DFT results

r²SCAN predicts that the V_Ti-H_i associate in anatase TiO2 (I41/amd) (charge -3, atom: Ti with 6 O at 1.81 to 2.17 Å, 2.9 Å from the defect) has a ground-state Bader charge of Ti of 2.30 e and a shift in the QTAIM atomic charge of Ti from its value in the defect-free crystal of -0.03 e.
r2SCAN on r2SCAN+rVV10 geometries predicts that a surface Ti atom (bonded to 7 Si, and to Cl and Al of the adsorbate; 0.1 Å above the adsorbate-free surface's top heavy atom) beside reacted AlCl3 (inserted into a surface bond) on bare C54-TiSi2(001) (coverage 0.64 per nm²) (remark: the thin slab distorts; the surface is metastable, as it has a lower form; other products may be lower) has a Bader charge on Ti in the ground state of 1.27 e and a Bader atomic charge q(Ti) in the core-hole final state, hole charge counted of 0.87 e.